ωB97M-V/SMD//B3LYP-D4 gives the aqueous cleavage of the Si-O bond of Si(OH)-O at a bridgehead of the cage Si(OSiH2O)3SiH (a cluster model of SiO2) by H3PO4 (3 further explicit waters, etchant at 1 mol/L, associative path) (remark: this method missed its lab check) a gas-phase electronic part of the Gibbs energy barrier at 25 °C of -13.0 kJ/mol, a continuum solvation part of the Gibbs energy barrier at 25 °C of 11.4 kJ/mol, a zero-point part of the Gibbs energy barrier at 25 °C of 5.8 kJ/mol, a thermal enthalpy part of the Gibbs energy barrier at 25 °C of -5.3 kJ/mol and an entropic (-TΔS) part of the Gibbs energy barrier at 25 °C of 73.7 kJ/mol.
ωB97M-V/SMD//B3LYP-D4 predicts that the rupture of the Si–N linkage of Si(OH)3–NH2 (a molecular model of silicon nitride) on reaction with the F⁻ ion in water (4 added explicit waters, c(etchant) = 1 mol/L, along the associative path) (remark: this method missed its lab check; ωB97M-V's Si-N barriers are far below those from measured etch rates) has a gas-phase electronic part of the Gibbs energy barrier at 25 °C of -95.9 kJ/mol, a continuum solvation part of the Gibbs energy barrier at 25 °C of 63.5 kJ/mol, a zero-point part of the Gibbs energy barrier at 25 °C of 12.0 kJ/mol, a thermal enthalpy part of the Gibbs energy barrier at 25 °C of -7.8 kJ/mol and an entropic (-TΔS) part of the Gibbs energy barrier at 25 °C of 68.7 kJ/mol.
ωB97M-V/SMD//B3LYP-D4 gives the aqueous oxidation of the Si-Si bond of SiH2-SiH2 in the ring SiH2(SiH2)3 (a cluster model of amorphous silicon) by HO2⁻ (reactants plus 3 explicit H2O, etchant conc. 1 M, multistep oxidative route) (remark: this method missed its lab check) a gas-phase electronic part of the Gibbs energy barrier at 25 °C of 67.8 kJ/mol, a continuum solvation part of the Gibbs energy barrier at 25 °C of -17.0 kJ/mol, a zero-point part of the Gibbs energy barrier at 25 °C of -7.7 kJ/mol, a thermal enthalpy part of the Gibbs energy barrier at 25 °C of 1.6 kJ/mol and an entropic (-TΔS) part of the Gibbs energy barrier at 25 °C of -4.7 kJ/mol.
ωB97M-V/SMD//B3LYP-D4 gives the breaking of the Si-O bond in a cluster model of SiO2, Si(OH)3-OSiH3, on reaction with HF in the aqueous phase (3 added explicit waters, c(etchant) = 1 mol/L, along the associative path) (remark: this method missed its lab check) a gas-phase electronic part of the Gibbs energy barrier at 25 °C of 32.0 kJ/mol, a continuum solvation part of the Gibbs energy barrier at 25 °C of -40.3 kJ/mol, a zero-point part of the Gibbs energy barrier at 25 °C of 10.4 kJ/mol, a thermal enthalpy part of the Gibbs energy barrier at 25 °C of -3.1 kJ/mol and an entropic (-TΔS) part of the Gibbs energy barrier at 25 °C of 57.7 kJ/mol.
ωB97M-V/SMD//B3LYP-D4 gives the aqueous reaction SiF3-NH2 + OH⁻ (Si–N scission, SiN_x cluster model) (3 added explicit waters, c(etchant) = 1 mol/L, along the associative path) (remark: this method missed its lab check; ωB97M-V's Si-N barriers are far below those from measured etch rates) a gas-phase electronic part of the Gibbs energy barrier at 25 °C of -82.6 kJ/mol, a continuum solvation part of the Gibbs energy barrier at 25 °C of 58.7 kJ/mol, a zero-point part of the Gibbs energy barrier at 25 °C of 9.4 kJ/mol, a thermal enthalpy part of the Gibbs energy barrier at 25 °C of -2.4 kJ/mol and an entropic (-TΔS) part of the Gibbs energy barrier at 25 °C of 56.5 kJ/mol.
ωB97M-V/SMD//B3LYP-D4 gives HF-assisted water attack on SiH(SiH3)2–Cl (molecular model of halogen-etched silicon) with Si–Cl bond rupture in aqueous solution (3 added explicit waters, c(etchant) = 1 mol/L, along the associative path) (remark: this method missed its lab check; rough, as its top isn't a saddle) a gas-phase electronic part of the Gibbs energy barrier at 25 °C of 11.9 kJ/mol, a continuum solvation part of the Gibbs energy barrier at 25 °C of -31.2 kJ/mol, a zero-point part of the Gibbs energy barrier at 25 °C of 4.7 kJ/mol, a thermal enthalpy part of the Gibbs energy barrier at 25 °C of 3.3 kJ/mol and an entropic (-TΔS) part of the Gibbs energy barrier at 25 °C of 46.4 kJ/mol.
ωB97M-V/SMD//B3LYP-D4 predicts that Si–Ge hydrolysis (cluster: Si(GeH3)3-GeH3, model for: SiGe, reagent and solvent: water) (direct reaction in pure water with 3 more waters included explicitly, no intermediate adduct) (remark: this method missed its lab check; rough, as its top isn't a saddle; ωB97M-V's barriers for Ge and SiGe are far above those from measured etch rates) has a gas-phase electronic part of the Gibbs energy barrier at 25 °C of 276.7 kJ/mol, a continuum solvation part of the Gibbs energy barrier at 25 °C of -179.4 kJ/mol, a zero-point part of the Gibbs energy barrier at 25 °C of -3.3 kJ/mol, a thermal enthalpy part of the Gibbs energy barrier at 25 °C of 1.7 kJ/mol and an entropic (-TΔS) part of the Gibbs energy barrier at 25 °C of 40.8 kJ/mol.
ωB97M-V/SMD//B3LYP-D4 gives the aqueous cleavage of the Si-H bond of SiF3-H by OH⁻ (3 further explicit waters, etchant at 1 mol/L, associative path) (remark: this method missed its lab check) a gas-phase electronic part of the Gibbs energy barrier at 25 °C of 175.8 kJ/mol, a continuum solvation part of the Gibbs energy barrier at 25 °C of -78.5 kJ/mol, a zero-point part of the Gibbs energy barrier at 25 °C of -8.5 kJ/mol, a thermal enthalpy part of the Gibbs energy barrier at 25 °C of -6.5 kJ/mol and an entropic (-TΔS) part of the Gibbs energy barrier at 25 °C of 15.6 kJ/mol.
ωB97M-V/SMD//B3LYP-D4 gives Si–Si bond breaking by HF attack on SiH2(SiH3)-SiH3 in water (cluster model for Si) (direct mechanism with no adduct intermediate, 3 additional explicit waters, etchant concentration 1 mol/L) (remark: this method missed its lab check) a gas-phase electronic part of the Gibbs energy barrier at 25 °C of 114.1 kJ/mol, a continuum solvation part of the Gibbs energy barrier at 25 °C of -45.8 kJ/mol, a zero-point part of the Gibbs energy barrier at 25 °C of -7.1 kJ/mol, a thermal enthalpy part of the Gibbs energy barrier at 25 °C of 4.3 kJ/mol and an entropic (-TΔS) part of the Gibbs energy barrier at 25 °C of 38.3 kJ/mol.
ωB97M-V/SMD//B3LYP-D4 gives aqueous-phase scission of the zirconium–oxygen bond in Zr(OH)2F-OZr(OH)3 (a molecular model for ZrO2) by the HF2⁻ ion (extra explicit waters: 3, etchant: 1 M, path: new group binds to the metal first) (remark: this method missed its lab check; the metal has fewer neighbors than in many solids, so may react far more easily than its film; the metal may hold too few waters; ωB97M-V's barriers on metals are below measured ones; forms with a further bridge, which can be much lower, were left out) a gas-phase electronic part of the Gibbs energy barrier at 25 °C of 46.7 kJ/mol, a continuum solvation part of the Gibbs energy barrier at 25 °C of 10.2 kJ/mol, a zero-point part of the Gibbs energy barrier at 25 °C of 0.1 kJ/mol, a thermal enthalpy part of the Gibbs energy barrier at 25 °C of -0.7 kJ/mol and an entropic (-TΔS) part of the Gibbs energy barrier at 25 °C of 0.9 kJ/mol.
ωB97M-V/SMD//B3LYP-D4 gives the aqueous cleavage of the Ga-N bond of Ga(OH)2(H2O)-NHGa(OH)2(H2O) (a cluster model of GaN) by oxalic acid (3 further explicit waters, etchant at 1 mol/L, a path on which the metal first binds the new group) (remark: this method missed its lab check; rough, as its top isn't a saddle; the metal has fewer neighbors than in many solids, so may react far more easily than its film; the metal may hold too few waters; ωB97M-V's barriers on metals are below measured ones; forms with a further bridge, which can be much lower, were left out) a gas-phase electronic part of the Gibbs energy barrier at 25 °C of 43.2 kJ/mol, a continuum solvation part of the Gibbs energy barrier at 25 °C of 26.6 kJ/mol, a zero-point part of the Gibbs energy barrier at 25 °C of -8.1 kJ/mol, a thermal enthalpy part of the Gibbs energy barrier at 25 °C of 1.6 kJ/mol and an entropic (-TΔS) part of the Gibbs energy barrier at 25 °C of -3.5 kJ/mol.
ωB97M-V/SMD//B3LYP-D4 predicts that the aqueous cleavage of the Ga-P bond of Ga(OH)2(H2O)-PH2 (a cluster model of GaP) by OH⁻ (1 further explicit water, etchant at 1 mol/L, hydrolysis) (remark: this method missed its lab check; the metal has fewer neighbors than in many solids, so may react far more easily than its film; the metal may hold too few waters; with so few waters the separated reactants lie too high, so the etchant seems too reactive; ωB97M-V's barriers on metals are below measured ones) has a gas-phase electronic part of the Gibbs energy barrier at 25 °C of 88.4 kJ/mol, a continuum solvation part of the Gibbs energy barrier at 25 °C of 8.8 kJ/mol, a zero-point part of the Gibbs energy barrier at 25 °C of -1.5 kJ/mol, a thermal enthalpy part of the Gibbs energy barrier at 25 °C of -2.6 kJ/mol and an entropic (-TΔS) part of the Gibbs energy barrier at 25 °C of 6.5 kJ/mol.
ωB97M-V/SMD//B3LYP-D4 gives Sn–N bond scission by H3PO4(aq) in the Sn(OH)3-NHSn(OH)3 cluster model of an oxidized Sn nitride surface (extra explicit waters: 3, etchant: 1 M, path: new group binds to the metal first) (remark: this method missed its lab check; rough, as its top isn't a saddle; the metal has fewer neighbors than in many solids, so may react far more easily than its film; the metal may hold too few waters; ωB97M-V's barriers on metals are below measured ones; forms with a further bridge, which can be much lower, were left out) a gas-phase electronic part of the Gibbs energy barrier at 25 °C of 49.9 kJ/mol, a continuum solvation part of the Gibbs energy barrier at 25 °C of 22.3 kJ/mol, a zero-point part of the Gibbs energy barrier at 25 °C of -9.2 kJ/mol, a thermal enthalpy part of the Gibbs energy barrier at 25 °C of 0.4 kJ/mol and an entropic (-TΔS) part of the Gibbs energy barrier at 25 °C of -2.2 kJ/mol.
ωB97M-V/SMD//B3LYP-D4 gives the aqueous cleavage of the Si-O bond of Si(OH)3-OH by water (helped by H3PO4) (3 added explicit waters, c(etchant) = 1 mol/L, along the associative path) (remark: this method missed its lab check) a gas-phase electronic part of the Gibbs energy barrier at 25 °C of 27.4 kJ/mol, a continuum solvation part of the Gibbs energy barrier at 25 °C of -27.1 kJ/mol, a zero-point part of the Gibbs energy barrier at 25 °C of 18.8 kJ/mol, a thermal enthalpy part of the Gibbs energy barrier at 25 °C of -5.3 kJ/mol and an entropic (-TΔS) part of the Gibbs energy barrier at 25 °C of 64.8 kJ/mol.
ωB97M-V/SMD//B3LYP-D4 predicts that the aqueous cleavage of the Si-O bond of Si(CH3)3-OSiH3 (a cluster model of a low-k organosilicate) by water (helped by acetic acid) (direct mechanism with no adduct intermediate, 3 additional explicit waters, etchant concentration 1 mol/L) (remark: this method missed its lab check) has a gas-phase electronic part of the Gibbs energy barrier at 25 °C of 96.6 kJ/mol, a continuum solvation part of the Gibbs energy barrier at 25 °C of -43.2 kJ/mol, a zero-point part of the Gibbs energy barrier at 25 °C of -1.6 kJ/mol, a thermal enthalpy part of the Gibbs energy barrier at 25 °C of 3.4 kJ/mol and an entropic (-TΔS) part of the Gibbs energy barrier at 25 °C of 46.0 kJ/mol.
ωB97M-V/SMD//B3LYP-D4 gives aqueous-phase scission of the silicon–oxygen bond in Si(OH)3-OSi(OH)3 (a molecular model for SiO2) by the H2F3⁻ ion (3 added explicit waters, c(etchant) = 1 mol/L, along the associative path) (remark: this method missed its lab check) a gas-phase electronic part of the Gibbs energy barrier at 25 °C of 35.8 kJ/mol, a continuum solvation part of the Gibbs energy barrier at 25 °C of -2.5 kJ/mol, a zero-point part of the Gibbs energy barrier at 25 °C of -1.2 kJ/mol, a thermal enthalpy part of the Gibbs energy barrier at 25 °C of -2.6 kJ/mol and an entropic (-TΔS) part of the Gibbs energy barrier at 25 °C of 6.3 kJ/mol.